DFT results

According to CCSD(T) with measured sublimation enthalpies, the reaction IrCp(CO)2(g) + 5 NH3(g) → Ir(s) + 5 HCN(g) + 2 CO(g) + 15/2 H2(g) has a ΔrH(298 K) of 8.74 eV. At the RPBE//rev-vdW-DF2 level, W(CH3)5* dissociation into W(CH3)4* and CH3* on W(110) (remark: this method puts whole depositions too far uphill) shows a reaction energy for separately adsorbed reactants and products of -0.68 eV. At the harmonic transition-state theory on rev-vdW-DF2 level, H2* + I* → HI* + H* on the silicon-terminated (10-12) surface of TaSi2 (remark: this method missed its lab check on barriers; the surface itself rearranges) shows a log10 of the forward rate constant in s⁻¹ at 200 °C, per site at unit coverages of -3.8, a log10 of the forward rate constant in s⁻¹ at 300 °C, per site at unit coverages of -1.5 and a log10 of the forward rate constant in s⁻¹ at 400 °C, per site at unit coverages of 0.2. At the HSE06 level, a Pd_Al center in alpha-aluminum oxide (#167) (most stable geometry for each charge state) (remark: the supercell may bias an open shell's anisotropy; not checked against measurements) shows a CTL (0/-1) referenced to the valence band edge, cell volume changed hydrostatically by -1.5% of 3.709 eV, a CTL (0/-1) referenced to the valence band edge, cell volume changed hydrostatically by +1.5% of 3.545 eV, a (0/-1) charge transition level above the VBM at -2% biaxial strain in the (001) plane of 3.756 eV, a (0/-1) charge transition level above the VBM at +2% biaxial strain in the (001) plane of 3.282 eV, a thermodynamic transition level (0/-1) relative to the valence band maximum, uniaxial stress along [100] giving -1% strain, energetically preferred orientation of 3.675 eV and a thermodynamic transition level (0/-1) relative to the valence band maximum, uniaxial stress along [100] giving +1% strain, energetically preferred orientation of 3.594 eV. At the r2SCAN ΔSCF level, an In atom (with a share of the trapped electrons; neighbours O at 2.14, 2.30 and 2.44 Å; nearest metal Zn at 3.24 Å; 3.88 Å from the defect) at interstitial H (charge -1; as a hydroxyl; nearest metals Ga at 2.3 Å, Zn at 2.5 Å, Ga at 2.7 Å, Ga at 2.8 Å and Zn at 3.0 Å) in a-InGaZnO4 at a low density of 4.75 g/cm³ (remark: not checked against measurements; a learned potential made the glass; it may ionize in a larger cell; metals trap two of the electrons, and in HSE06 such forms are almost never as stable as charge +1; includes a lasting rearrangement of the glass; without the cell's charged background, about 0.2 eV higher per unit of positive charge) shows an In 3d chemical shift in binding energy, referenced to the average of all In sites in the defect-free film of -1.20 eV. At the r2SCAN+rVV10 level, a lone Cu adatom on Cu(100) capped with one pseudomorphic Pd monolayer (remark: the adatom is partly embedded, or the surface buckles under it; probably depends on the cell's size; the added element's arrangement is assumed) shows an energy change on exchange with a surface atom of 0.056 eV. According to harmonic transition-state theory on RPBE//rev-vdW-DF2, the reaction Ru(C2H5)Cp(CO)2* + O* → Ru(cyclo[CCHCHCHCH])(C2H5)(CO)2* + OH* on Ru(0001) has a log10 of the forward rate constant in s⁻¹ at 200 °C, per site at unit coverages of -0.4, a log10 of the forward rate constant in s⁻¹ at 300 °C, per site at unit coverages of 2.0 and a log10 of the forward rate constant in s⁻¹ at 400 °C, per site at unit coverages of 3.6. According to HISS, a Rh_i center in beta-silicon nitride (net magnetization 2 μB (q = +1), 1 μB (q = 0)) (remark: this method missed its lab check) has a donor level (0/+) above Ev of 3.83 eV and a donor level (0/+) below Ec of 2.79 eV.